Simulation summary

Task: estimate the DFT (PBEsol) result for RbAuO2 (Cmcm).
Answer: mean electronic dielectric constant ε∞ 3.467 and orientationally averaged refractive index in the long-wavelength limit 1.862

Q: What does revTPSS give for chalcopyrite silver aluminum disulfide ((110) plane strained biaxially by +2.4%)?
A: The theoretical lowest direct band-gap energy E_dir is 2.020 eV.
Measurements on unstrained AgAlS2 (chalcopyrite, I-42d) find a band gap of 3.13 eV.

Task: estimate the r2SCAN+D3(BJ) result for In2Ga2S3Se (R3m) ((0001) plane strained biaxially by +1%).
Answer: lattice parameter a 3.812 Å, c-axis lattice parameter 47.84 Å, density ρ 4.504 g/cm³, average nearest-neighbor distance ⟨dNN⟩ 2.465 Å, distance from indium to the closest atom in its first coordination shell 2.506 Å and longest In bond length in the first coordination shell 2.788 Å

Q: What does MACE-MPA-0 (machine-learned potential) give for Tl2MnCl5Br (I4mm) (fixed Cs2MnCl5Br cell) (remark: without LO-TO splitting)?
A: The highest phonon wavenumber at q = 0 (without LO–TO splitting) is 309 cm-1.

Task: estimate the HSE06 hybrid DFT result for Cs3KAu2AsP (Pm) (+1% biaxial strain in the (001) plane).
Answer: theoretical lowest direct band-gap energy E_dir 1.508 eV

Task: estimate the r2SCAN meta-GGA result for NaLi2Se3S6 (Imm2).
Answer: formation enthalpy -0.5 eV/atom

Task: estimate the r2SCAN meta-GGA result for Co2Fe (C2/c).
Answer: magnetization M 2.0 μ_B/atom

Q: What does DFT (PBEsol) give for GaAlN2 (R3m) (-1% biaxial strain in the (0001) plane)?
A: The volume per atom is 11 Å3/atom.